Computed values

According to MACE-MPA-0 (machine-learned potential), a neutral Lu vacancy in LuF3 (Pm-3m) (32-atom cell, Lu-rich) has an E_form of 18.48 eV.

According to HSE06 hybrid DFT, neutral Vac_Ag (site 2 of 3) in Ag3Te (#12) (32-atom simulation cell, Te-rich chemical potentials) (remark: doubtful: it includes the strain energy of another functional's geometry) has an E_form of -0.53 eV.

At the r2SCAN meta-GGA level, a neutral In-on-Ni antisite in La2Pt3NiIn2 (P3m1) (32-atom cell, from the pure elements) (remark: doubtful) shows an E_form of -0.22 eV.

At the HSE06 hybrid DFT level, neutral H_i in Ti3Ga (#223) (32-atom simulation cell, Ga-rich chemical potentials) (remark: doubtful: it includes the strain energy of another functional's geometry) shows an E_form of -0.55 eV.

At the MACE-MPA-0 (machine-learned potential) level, neutral Si_i in BaUSi2O8 (#63) (24-atom supercell, referenced to the pure elements) shows an E_form of 3.84 eV.

At the HSE06 hybrid DFT level, neutral Vac_Zn (site 1 of 3) in MgZnSe2 (#8) (24-atom supercell, referenced to the pure elements) (remark: doubtful: it includes the strain energy of another functional's geometry) shows an E_form of 4.26 eV.

According to DFT (PBEsol), neutral Va_V (11-fold site) in HfV6P4 (#187) (33-atom supercell, referenced to the pure elements) has an E_form of 2.72 eV.

At the r2SCAN meta-GGA level, neutral Vac_Zr in Zr2Cu2Zn (#127) (30-atom supercell, referenced to the pure elements) shows an E_form of 2.83 eV.

According to HSE06 hybrid DFT, neutral Vac_Pt (next to 6 Mg and 6 Pt) in MgPt2 (#141) (24-atom simulation cell, Mg-rich chemical potentials) (remark: doubtful: it includes the strain energy of another functional's geometry) has an E_form of 1.12 eV.

According to HSE06 hybrid DFT, neutral S_As in ScAsS (#129) (48-atom supercell, referenced to the pure elements) (remark: doubtful: it includes the strain energy of another functional's geometry) has an E_form of 0.06 eV.

According to r2SCAN meta-GGA, neutral In_i in ScIn2AlN4 (#156) (32-atom supercell, referenced to the pure elements) has an E_form of 6.82 eV.

According to r2SCAN meta-GGA, neutral Bi_i in Ba3Rh2BiO9 (#164) (30-atom supercell, referenced to the pure elements) (remark: doubtful) has an E_form of 3.45 eV.

According to DFT (PBEsol), a neutral vanadium-on-Zn antisite (6-fold site) in ZnV2O4 (#160) (28-atom supercell, referenced to the pure elements) (remark: doubtful: the cell isn't fully relaxed) has an E_form of -1.11 eV.

At the r2SCAN+rVV10 level, neutral Vac_F (next to 2 Cd) in CsK2CdF5 (#71) (36-atom supercell, referenced to the pure elements) (remark: doubtful: it includes the strain energy of another functional's geometry) shows an E_form of 5.59 eV.

At the HSE06 hybrid DFT level, neutral Vac_Te (site 1 of 6) in Mg2Zn5STe6 (#160) (42-atom supercell, referenced to the pure elements) (remark: doubtful: it includes the strain energy of another functional's geometry) shows an E_form of 3.06 eV.

According to DFT-LDA, neutral Ti_V in Ti2VB2 (#127) (30-atom supercell, referenced to the pure elements) (remark: doubtful: it includes the strain energy of another functional's geometry) has an E_form of 0.07 eV.